At the r2SCAN+rVV10 level, FeY2 in I4/mmm shows an average volume of yttrium atoms by Bader partitioning of 22.6 Å³ and an average volume of iron atoms by Bader partitioning of 30.1 Å³. At the r2SCAN level, Al4MgZn in Pmmm shows a colour parameter L* of 94, a CIELAB a* of -1, a CIELAB b* (+ yellow, − blue) of -1 and a chroma C* of 1. According to r2SCAN+U+rVV10, Cl6KNiRu in P312 has an electron effective mass mn* (density of states) of 14 m_0, a conduction-band effective DOS at 300 K of 1.3e+21 per cm³, a ΔE to next CB (same spin) of 1.32 eV, a mh* of 12 m_0, a m*_DOS,h of 9.2 m_0 and an effective density of states in the valence band at 300 K of 7e+20 per cm³. At the r2SCAN+rVV10 level, C15H16N2O3 in P-1 shows a formation enthalpy of -0.2 eV atom⁻¹. At the r2SCAN shifted to the HSE06 gap level, O8Pt3Zn2 in C2/m shows an energy at which direct absorption first reaches 1 per micrometre of 2.99 eV, a calculated excess of the optical onset over the energy gap of 0.21 eV, an energy at which direct absorption first reaches 10 per micrometre of 3.49 eV, an optical absorption coefficient for vertical transitions at a wavelength of 589 nm of 0.00 per μm and an ideal solar cell efficiency η (thickness L = 0.5 μm, direct absorption) of 4.3 %. At the r2SCAN level, RuSn2Sr in P2_1/m shows a colour parameter L* of 75, a CIELAB a* of -3, a CIELAB b* (+ yellow, − blue) of 7 and a chroma C* of 8. According to r2SCAN, Cu2FeInSe4 in I-42m has a bulk modulus K of 66 GPa. At the r2SCAN level, Cu3Hf2Rh in P4mm shows a colour parameter L* of 73, a CIELAB a* of 3, a CIELAB b* (+ yellow, − blue) of -4 and a chroma C* of 6. According to r2SCAN, As4CuIr3La2 in P-4m2 has a 5d orbital population per La atom (occupied states) of 2.2, an occupied La 5d band center relative to the Fermi level of -2.90 eV, a 4f orbital population per La atom (occupied states) of 0.2, an occupied La 4f band center relative to the Fermi level of -1.85 eV, a 5d orbital population per Ir atom (occupied states) of 8.0 and an occupied Ir 5d band center relative to the Fermi level of -3.05 eV. According to r2SCAN, BiCa2O6V in Cmc2_1 has a band-gap shift per unit pressure of -62.9 meV/GPa, a calculated change in band gap per unit volumetric strain of 4.01 eV, a calculated direct band gap deformation potential ∂Eg,dir/∂ln V of 3.83 eV and a hydrostatic bulk modulus of 63.7 GPa. According to r2SCAN, Ta4PtSi in P4/mcc has a calculated band gap Eg of 0.0 eV. At the r2SCAN+rVV10 level, C12H12Cl6Cu2Zr in P2_1/m shows a conduction-band effective mass of 4.90 m_0.